Calculated properties

When Cd₂HgS₃ (space group I-4m2) is calculated with r2SCAN, the calculated density is 5.619 g cm⁻³, the mean nearest-neighbour (NN) spacing is 2.551 Å, the unit cell dimension a is 4.178 Å, the lattice parameter c is 17.66 Å and the mean bond length between the Hg site and its 4 nearest neighbours is 2.569 Å. When SrCd3S4 (space group P4/mmm) is calculated with r2SCAN, the calculated density is 5.170 g cm⁻³, the mean nearest-neighbour (NN) spacing is 2.682 Å, the unit cell dimension a is 4.015 Å, the lattice parameter c is 11.02 Å and the mean bond length between the Cd site and its 6 nearest neighbours is 2.794 Å. When NbTa₂K₃O₉ (space group P-3m1) is calculated with r2SCAN, the calculated density is 6.229 g cm⁻³, the mean nearest-neighbour (NN) spacing is 2.160 Å, the unit cell dimension a is 5.646 Å, the lattice parameter c is 6.915 Å and the mean bond length between the Nb site and its 6 nearest neighbours is 1.998 Å. When Hg₂Cd₂SnSe₅ (space group I-4m2) is calculated with r2SCAN, the calculated density is 6.134 g cm⁻³, the mean nearest-neighbour (NN) spacing is 2.692 Å, the unit cell dimension a is 4.403 Å, the lattice parameter c is 31.83 Å and the mean bond length between the Sn site and its 4 nearest neighbours is 2.902 Å. We ran r2SCAN on Rb4SeTe (space group P4/mmm) and found that its calculated density is 3.180 g cm⁻³, its mean nearest-neighbour (NN) spacing is 3.557 Å, its unit cell dimension a is 5.862 Å, its lattice parameter c is 8.336 Å and its mean bond length between the Rb site and its 10 nearest neighbours is 3.930 Å. We ran r2SCAN on V₂NbC₂ (space group R-3m) and found that its calculated density is 6.532 g cm⁻³, its mean nearest-neighbour (NN) spacing is 2.058 Å, its unit cell dimension a is 3.022 Å, its lattice parameter c is 21.10 Å and its mean bond length between the Nb site and its 6 nearest neighbours is 2.234 Å. We ran r2SCAN on TiW₂Ta₃ (space group P4/mmm) and found that its calculated density is 15.53 g cm⁻³, its mean nearest-neighbour (NN) spacing is 2.781 Å, its unit cell dimension a is 3.240 Å, its lattice parameter c is 9.762 Å and its mean bond length between the Ti site and its 8 nearest neighbours is 2.865 Å. When GeP (space group R3m) is calculated with r2SCAN+D3(BJ), the calculated density is 3.971 g cm⁻³, the mean nearest-neighbour (NN) spacing is 2.332 Å, the unit cell dimension a is 3.612 Å and the mean bond length between the Ge site and its 4 nearest neighbours is 2.364 Å. As measured, GeP (tetragonal high-pressure phase (distorted NaCl), quenched, I4mm) has a density of 4.9 g/cm³ (X-ray density). We ran r2SCAN on GaSr₅ (space group P4/mmm) and found that its calculated density is 3.029 g cm⁻³, its mean nearest-neighbour (NN) spacing is 3.738 Å, its unit cell dimension a is 4.078 Å, its lattice parameter c is 16.74 Å and its average distance from the Sr site to the atoms in its nearest-neighbour shell is 4.126 Å. We ran r2SCAN on Ga₄N₃Sb (space group P3m1) and found that its calculated density is 5.878 g cm⁻³, its mean nearest-neighbour (NN) spacing is 2.043 Å, its unit cell dimension a is 3.167 Å, its lattice parameter c is 14.40 Å and its mean bond length between the Sb site and its 4 nearest neighbours is 3.053 Å. We ran r2SCAN on CuRuLa₂C (space group P4/mmm) and found that its calculated density is 6.948 g cm⁻³, its mean nearest-neighbour (NN) spacing is 2.490 Å, its unit cell dimension a is 5.293 Å, its lattice parameter c is 3.877 Å and its mean bond length between the Ru site and its 2 nearest neighbours is 1.938 Å. We ran HSE06 on Ag₂CaSiSe₂S₂ (space group C2) and found that its calculated density is 4.509 g cm⁻³, its mean nearest-neighbour (NN) spacing is 2.365 Å, its unit cell dimension a is 10.18 Å, its unit-cell parameter b is 7.247 Å, its lattice parameter c is 6.915 Å and its angle between the a and c axes of the conventional cell is 133.0 degrees. We ran r2SCAN on Ga₂Hf₈SiGe (space group P422) and found that its calculated density is 12.00 g cm⁻³, its mean nearest-neighbour (NN) spacing is 2.746 Å, its unit cell dimension a is 6.636 Å, its lattice parameter c is 5.241 Å, its average nearest-neighbor distance around Si (CN = 10) is 2.772 Å and its average nearest-neighbor distance around Ge (CN = 10) is 2.807 Å. We ran HSE06 on CdScNaH₆ (space group P-6) and found that its calculated density is 3.423 g cm⁻³, its mean nearest-neighbour (NN) spacing is 1.983 Å, its unit cell dimension a is 5.675 Å, its lattice parameter c is 3.242 Å and its average distance from the H site to the atoms in its nearest-neighbour shell is 2.369 Å. When Tl₂PBi (space group I-42d) is calculated with r2SCAN, the calculated density is 7.982 g cm⁻³, the mean nearest-neighbour (NN) spacing is 2.728 Å, the unit cell dimension a is 6.506 Å, the lattice parameter c is 12.75 Å and the mean bond length between the Tl site and its 4 nearest neighbours is 2.808 Å. When Sn₂HgPbSe₄ (space group Pmmm) is calculated with r2SCAN, the calculated density is 7.439 g cm⁻³, the mean nearest-neighbour (NN) spacing is 2.948 Å, the unit cell dimension a is 4.217 Å, the unit-cell parameter b is 6.035 Å, the lattice parameter c is 8.431 Å and the mean bond length between the Hg site and its 6 nearest neighbours is 2.939 Å.